{"compound": "Mo5O8Sn", "space_group": "P2_1/c", "system": "(010) facet", "method": "r2SCAN", "work function [eV]": 5.2}
{"compound": "ReW", "space_group": "P4/nmm", "system": "(114) facet", "method": "r2SCAN", "work function [eV]": 4.6}
{"compound": "A15 GeTa3", "space_group": "Pm-3n", "system": "(211) facet", "method": "r2SCAN", "work function [eV]": 3.9}
{"compound": "Ca6N14Ta7", "space_group": "R-3", "system": "(3-1-24) facet", "method": "PBEsol", "work function [eV]": 2.3}
{"compound": "LiLa2Mg3", "space_group": "R-3m", "system": "(01-12) surface", "method": "r2SCAN", "work function [eV]": 3.0}
{"compound": "C2Mo2Ti", "space_group": "Cmcm", "system": "(130) facet", "method": "r2SCAN", "work function [eV]": 3.9}
{"compound": "Cu2ScSi2", "space_group": "I4/mmm", "system": "(114) facet", "method": "r2SCAN", "work function [eV]": 4.4}
{"compound": "ordered Ga0.4Al0.6", "space_group": "R-3m", "system": "(10-14) facet", "method": "r2SCAN", "work function [eV]": 4.2}
{"compound": "In9O8", "space_group": "Fm-3m", "system": "(100) surface", "method": "r2SCAN", "work function [eV]": 4.5}
{"compound": "AlCu3", "space_group": "P6_3/mmc", "system": "(30-31) facet", "method": "r2SCAN", "work function [eV]": 4.8}
{"compound": "NiS (nickel sulphide)", "space_group": "P2_13", "system": "(110) facet, nonmagnetic calculation", "method": "PBEsol", "work function [eV]": 5.2}
{"compound": "NOTi3", "space_group": "R-3", "system": "(01-15) facet", "method": "r2SCAN", "work function [eV]": 3.2}
{"compound": "AgZn3", "space_group": "P6_3/mmc", "system": "(21-30) facet", "method": "r2SCAN", "work function [eV]": 4.3}
{"compound": "Nb3W", "space_group": "Pmma", "system": "(312) facet", "method": "r2SCAN", "work function [eV]": 3.8}
{"compound": "La3N5Ru", "space_group": "I4/mcm", "system": "(100) facet", "method": "r2SCAN+rVV10", "work function [eV]": 1.5}
{"compound": "N2SY3", "space_group": "P-3m1", "system": "(01-14) facet", "method": "r2SCAN", "work function [eV]": 1.9}